Compound  Symmetry  Case  Method  Remark  Energy of formation [eV]
pyrochlore Lu2Ir2O7  -  neutral oxygen monovacancy (next to 2 Ir), pure-element reservoirs, 44-atom supercell  r2SCAN  -  3.6
TaNb15  Cmmm  neutral Ta-on-Nb antisite (site 2 of 7), 32-atom cell, Nb-rich  PBEsol  doubtful: the reference from which the result counts may be unsound  0.1
ordered CdS0.2Te0.8  Cm  neutral hydrogen interstitial, pure-element reservoirs, 30-atom supercell  r2SCAN+D4  doubtful  1.9
Sc2C3N6  C2/m  neutral oxygen interstitial, pure-element reservoirs, 33-atom supercell  HSE06  doubtful: it includes the strain energy of another functional's geometry  0.8
HfZrSe2Te2  P3m1  neutral Zr vacancy (site 1 of 2), 48-atom cell, from the pure elements  rev-vdW-DF2  doubtful: it includes the strain energy of another functional's geometry  4.9
HfTiS4  P21/m  neutral S vacancy (next to 2 Hf and 1 Ti), 36-atom cell, from the pure elements  rVV10  -  2.7
BaCoO3  R-3m  neutral interstitial oxygen, pure-element reservoirs, 30-atom supercell  PBEsol  -  1.2
MoRh2Al  P4/mmm  neutral O interstitial, 32-atom cell, from the pure elements  HSE06  doubtful: it includes the strain energy of another functional's geometry  0.8